{"compound": "hydroxylated (-111) surface of monoclinic HfO2 with 2.3 terminal and 2.3 bridging OH groups per nm²", "system": "Br atom (bonded to Si) of intact adsorbed SiBr4, coverage 0.76 per nm²", "method": "r2SCAN ΔSCF on r2SCAN+rVV10 geometries", "remark": "not checked against measurements; partly dissociated, with a bond stretched by over 18%; at best metastable, as a reacted form is lower", "Br 3d5/2 XPS chemical shift referenced to the Br atom bonded to Si in the free SiBr4 molecule [eV]": -2.71, "Br 3d5/2 CLS in the initial-state approximation, relative to Br bonded to Si in isolated SiBr4 molecules [eV]": -1.56, "final-state term of ΔBE(Br 3d5/2) vs. gas-phase SiBr4 (reference Br bonded to Si) [eV]": -1.15}